Calculated properties

r2SCAN gives monoclinic Cu₂GeS₃ a density of 4.48 g/cm³, an energy above competing phases of 9 meV/atom and a cohesive energy of 3.83 eV/atom. Measurements on it find a density of 4.36 g/cm³. r2SCAN+rVV10 gives ScGe3Te6 (space group P21/m) a density of 5.85 g/cm³, an energy above competing phases of 87 meV/atom, a cohesive energy of 3.46 eV/atom and a states at Fermi level of 0.16 per eV per atom.